In5Ga4Sn2 (#12) was studied in DFT (r2SCAN), where its real part of the relative permittivity at 633 nm equals -38 and its imaginary permittivity ε″ at 633 nm equals 28.
La2Pd3Ga4Sn (P-4m2) was studied in DFT (r2SCAN), where its real part of the relative permittivity at 633 nm equals -3.1 and its imaginary permittivity ε″ at 633 nm equals 19.
Y2PtGa3 (#69) was studied in DFT (r2SCAN), where its real part of the relative permittivity at 633 nm equals -0.86 and its imaginary permittivity ε″ at 633 nm equals 18.
SrMgSb2 (P4/nmm) was studied in r2SCAN+rVV10, where its real part of the relative permittivity at 633 nm equals 5.5 and its imaginary permittivity ε″ at 633 nm equals 2.5.
Ba6S5F (#12) was studied in r2SCAN+rVV10, where its real part of the relative permittivity at 633 nm equals 2.9 and its imaginary permittivity ε″ at 633 nm equals 0.18.
Within DFT (r2SCAN), Ba2Pt3AgGa4 (#115) is found to have a real part of the relative permittivity at 633 nm of -7.7 and an imaginary permittivity ε″ at 633 nm of 16.
Y2ZnB2 (#65) was studied in DFT (r2SCAN), where its real part of the relative permittivity at 633 nm equals 5.1 and its imaginary permittivity ε″ at 633 nm equals 12.
Ba2In2Bi2P (C2/m) was studied in r2SCAN+rVV10, where its real part of the relative permittivity at 633 nm equals 1.6 and its imaginary permittivity ε″ at 633 nm equals 9.7.